DFT results

With scalar-relativistic r2SCAN, we obtain for an isolated neutral Ru–Pb atom pair (lowest electronic state found, classical scattering by the repulsive part of the potential, Ru striking Pb at rest, by laboratory energy) (remark: not checked against measurements) a nuclear stopping cross section (at 149 eV) of 373 eV Å², a nuclear stopping cross section (at 446 eV) of 729 eV Å², a nuclear stopping cross section (at 1488 eV) of 1390 eV Å² and a nuclear stopping cross section (at 4463 eV) of 2350 eV Å².
With scalar-relativistic r2SCAN, we obtain for an isolated pair of neutral Ar and Hg atoms (lowest electronic state found, classical scattering by the repulsive part of the potential, Ar striking Hg at rest, by laboratory energy) (remark: not checked against measurements) a nuclear stopping cross section (at 120 eV) of 152 eV Å², a nuclear stopping cross section (at 360 eV) of 278 eV Å², a nuclear stopping cross section (at 1199 eV) of 505 eV Å² and a nuclear stopping cross section (at 3597 eV) of 780 eV Å².